Computed values

clean (-111) face of ZrO<sub>2</sub> in the monoclinic phase, surface Zr atom (bonded to 6 O, and to Cl of the adsorbate; 1.3 Å below the adsorbate-free surface's top heavy atom; one of 3 alike) beside reacted SOCl2 (split into ClOS (on O and Zr) and Cl (on Zr)), areal coverage of 0.75 per square nanometer by r2SCAN ΔSCF on r2SCAN+rVV10 geometries (remark: its lab check passed, but had no case like this; other products may be lower; less sure for a transition metal in a compound) => core-level Zr 3d5/2 binding-energy shift (relative to the substrate's own line) 0.07 eV, initial-state part of the Zr 3d5/2 shift (relative to the substrate's own line) 0.06 eV, final-state (screening) part of the Zr 3d5/2 shift (relative to the substrate's own line) 0.01 eV